First-principles data

When NaCl-type GaN with magnesium substituting for 2.08% of the cations and oxygen for 2.08% of the anions (zero external stress, random alloy modelled by one Ga47MgN47O SQS) is calculated with r2SCAN+rVV10 (remark: this method missed its lab check), the energy difference from the wurtzite phase, E − E_wurtzite is 851.6 meV per formula unit.

When rs-Ga0.75Sc0.25N with 4.17 cation% Lu (zero external stress, random alloy modelled by one Ga34Sc12Lu2N48 SQS) is calculated with HSE06 on r2SCAN+rVV10 geometries (remark: this method missed its lab check), the computed VBM–CBM gap (counting any defect levels) is 2.6 eV.

When an F atom (bonded to 2 Hf of the surface) of the adsorbed product of the step MoF6 → MoF5* + F* on bare monoclinic HfO2(-111) (coverage 0.76 per nm²) is calculated with r2SCAN+rVV10 (remark: the product may have lower forms), the shortest F–Hf bond length to the surface is 2.12 Å, the maximum F–Hf bond distance to the substrate is 2.13 Å and the height relative to the topmost heavy atom of the surface before adsorption is 0.0 Å.

When the reaction O-H* + Hf(MeCp)2Me(OMe) → O-Hf(MeCp)2Me* + MeOH (Hf(MeCp)2Me(OMe) = methoxo(methyl)bis(methylcyclopentadienyl)hafnium) at a full inhibitor layer of bis(dimethylamino)dimethylsilane (bound by SiMe2(NMe2)2 + H* → SiC4H12N* + C2H7N; 2.1 per nm²), less one molecule per cell, on amorphous SiO2 with 4.1×10¹⁴ OH/cm² (surface cell area 1.45 nm², p = 10 Pa) is calculated with transition-state theory on HSE06-D3(BJ)//r2SCAN+rVV10 (remark: not checked against measurements; one patch of a glass that a learned potential made; the reference layer relaxed to a lower form; the slab has a lower form; with estimated vibrations), the log₁₀ of the net reaction rate per surface site (s⁻¹) at 150 °C, side reactions ignored is -1.2, the log₁₀ of the net reaction rate per surface site (s⁻¹) at 250 °C, side reactions ignored is -1.7 and the log₁₀ of the net reaction rate per surface site (s⁻¹) at 350 °C, side reactions ignored is -2.1.

When the reaction NH3(g) + CH3* → NH2* + CH4(g) (exchange with a surface group; the molecule's H atom bonds to the surface group's C atom, and the rest of the molecule stays on the surface) at a surface Ga atom on otherwise H-covered Al0.25Ga0.75N(0001) (H on three top atoms in four, a neighbouring Ga bears H, 1.04 nm² cell) is calculated with rev-vdW-DF2//r2SCAN+rVV10 (remark: not checked against measurements; includes a rearrangement after desorption; one random arrangement of the alloy), the energy cost of desorbing the gaseous product from the surface is -0.19 eV.

When the gas-phase ion-pair formation e⁻ + Zr(NH2)(NMe2)2 → Zr(NH2)(NMe2)⁺ + NMe2⁻ + e⁻ is calculated with B2GP-PLYP-D3(BJ)//ωB97X-D3(BJ) (remark: not checked against measurements), the 0 K thermochemical threshold energy is 9.22 eV.

We ran harmonic transition-state theory on rev-vdW-DF2 on the reaction cyclo[CH(Si)CHCHCHCH]* → (Cp)* + Si* on Sc/Si-terminated ScSi(010) (axes c < a < b) (remark: this method missed its lab check on barriers; the saddle has no imaginary mode on a rigid slab) and found that its log10(kf/s⁻¹) at 200 °C is 10.5, its log10(kf/s⁻¹) at 300 °C is 10.8 and its log10(kf/s⁻¹) at 400 °C is 11.0.

When Au on Ge's site in diamond-cubic Ge (Fd-3m) (net spin 0 μB at charge -1 and 1 μB at charge -2) is calculated with r2SCAN (remark: the spin is unsure; one charge would lose its carrier to a band; such barriers missed their lab check, and real ones can be far lower), the classical activation energy for electron capture at charge -1, from the CC diagram is 0.05 eV, the nonradiative electron capture barrier in the Marcus approximation, charge state -1 before capture is 0.05 eV and the non-radiative hole-capture barrier by Marcus theory, starting from charge state -2 is 0.82 eV.